Calculated properties

Q: What does PBEsol give for LaScGe [I4/mmm]?
A: The magnetic moment is 0.00 μ_B/atom.

Task: estimate the r²SCAN result for Zr<sub>6</sub>GeTa<sub>2</sub>O<sub>18</sub> [C2/c, monoclinic].
Answer: magnetic moment 0.00 μ_B/atom

Q: What does HSE06 give for LiBe<sub>2</sub>GaS<sub>4</sub> [I-4, tetragonal]?
A: The magnetic moment is 0.00 μ_B/atom.

Q: What does HSE06 give for BaCuSi2O6 [I4/mmm]?
A: The magnetic moment is 0.00 μ_B/atom.

Q: What does revTPSS give for W<sub>3</sub>Ni<sub>4</sub>Pt<sub>2</sub> [Immm, orthorhombic]?
A: The magnetic moment is 0.00 μ_B/atom.

Q: What does r²SCAN give for LaTi<sub>3</sub>VN<sub>5</sub> [Pmmn, orthorhombic]?
A: The magnetic moment is 0.00 μ_B/atom.

Q: What does r2SCAN+rVV10 give for Al<sub>2</sub>TeS<sub>2</sub> [I4<sub>1</sub>md, tetragonal]?
A: The magnetic moment is 0.00 μ_B/atom.

Task: estimate the r²SCAN result for ScHf<sub>2</sub>TiC<sub>4</sub> [R-3m, rhombohedral].
Answer: magnetic moment 0.00 μ_B/atom

Q: What does r²SCAN give for Na<sub>6</sub>Sr<sub>4</sub>CaCdIn<sub>6</sub>O<sub>18</sub> [C2, monoclinic]?
A: The magnetic moment is 0.00 μ_B/atom.

Q: What does r²SCAN give for Ta<sub>2</sub>C [P3m1, trigonal]?
A: The magnetic moment is 0.00 μ_B/atom.

Task: estimate the r2SCAN+rVV10 result for KGaTi<sub>2</sub>O<sub>6</sub> [C2/c, monoclinic].
Answer: magnetic moment 0.00 μ_B/atom

Task: estimate the HSE06 result for CuHf<sub>2</sub>V<sub>6</sub>O<sub>18</sub> [P-1, triclinic].
Answer: magnetic moment 0.00 μ_B/atom